SrRuO<sub>3</sub> (I4/mcm, tetragonal), +1.5% uniaxial deformation along [100] / PET-OMat-S (machine-learned potential) / strain energy E<sub>s</sub> 1.429 meV atom⁻¹ / stress along the uniaxial loading direction (positive for tension) 2.392 GPa
ordered Cd<sub>0.5</sub>Hg<sub>0.5</sub>Se (P-4m2, tetragonal), under biaxial strain of -4.5% in the (001) plane, other dimensions fixed / r2SCAN+rVV10 / strain energy E<sub>s</sub> 47.07 meV atom⁻¹ / mean in-plane stress σ<sub>∥</sub> (positive = tensile) -6.252 GPa
SnSi<sub>5</sub> (P3m1, trigonal), (0001) in-plane biaxial strain of -2.4% / GFN1-xTB (tight binding) / strain energy E<sub>s</sub> 13.53 meV atom⁻¹ / mean in-plane stress σ<sub>∥</sub> (positive = tensile) -3.781 GPa
cubic CsPbBr<sub>3</sub>, -2.4% uniaxial deformation along [111] / DFT-LDA / strain energy E<sub>s</sub> 0.753 meV atom⁻¹ / stress along the uniaxial loading direction (positive for tension) -0.252 GPa
In4NPAs2 (Cm), +2% biaxial strain in the (001) plane / PET-MAD-S 1.6 (machine-learned potential) / strain energy E<sub>s</sub> 6.177 meV atom⁻¹ / mean in-plane stress σ<sub>∥</sub> (positive = tensile) 2.029 GPa
ZnSnO<sub>3</sub> (P2/c, monoclinic), (001) in-plane biaxial strain of -1% / DFT (PBE) / strain energy E<sub>s</sub> 1.781 meV atom⁻¹ / mean in-plane stress σ<sub>∥</sub> (positive = tensile) -2.501 GPa
Sc<sub>2</sub>Ni<sub>2</sub>Sn (P4/mbm, tetragonal), uniaxially strained by +1.5% along [001], zero transverse strain / PET-OMAD-S (machine-learned potential) / strain energy E<sub>s</sub> 1.492 meV atom⁻¹ / stress along the uniaxial loading direction (positive for tension) 1.903 GPa
MnCo (P4/mmm, tetragonal), (110) in-plane biaxial strain of -3% / MEAM (force field) / strain energy E<sub>s</sub> 13.42 meV atom⁻¹ / mean in-plane stress σ<sub>∥</sub> (positive = tensile) -6.584 GPa